First-principles data

AcCuIrO₅ (P-1) / r2SCAN+U / maximum spin moment within an atomic sphere 0.79 Bohr magnetons / energy of the most stable non-altermagnetic spin configuration with respect to the most stable altermagnetic one -7.8 meV per magnetic atom